First-principles data

According to EAM (force field), Co2Ni4PdPt (space group #25) has a lowest optical phonon at the zone centre (negative if imaginary) of 103.9 cm⁻¹.
At the optB86b-vdW level, NaLi2LaBi2 (space group P-3m1) shows a lowest optical phonon at the zone centre (negative if imaginary) of 65.98 cm⁻¹.
At the rVV10 level, CO2 (space group P42/mnm) (at 4 GPa) shows a lowest optical phonon at the zone centre (negative if imaginary) of 146.8 cm⁻¹.
At the PBEsol level, an ultrathin sheet of Br3Pu shows a lowest optical phonon at the zone centre (negative if imaginary) of 39.84 cm⁻¹.
At the SevenNet-0 (machine-learned potential) level, CsF6HgSc (space group #149) shows a lowest optical phonon at the zone centre (negative if imaginary) of 45.71 cm⁻¹.
According to MACE-MPA-0 (machine-learned potential), SiN2O7 (space group P63/m) has a lowest optical phonon at the zone centre (negative if imaginary) of -933.5 cm⁻¹.
According to MACE-MPA-0 (machine-learned potential), Ni2CuAl (space group P2/m) has a lowest optical phonon at the zone centre (negative if imaginary) of 79.44 cm⁻¹.
At the PET-OMat-S (machine-learned potential) level, Co6PdCu (space group Pmm2) shows a lowest optical phonon at the zone centre (negative if imaginary) of 79.73 cm⁻¹.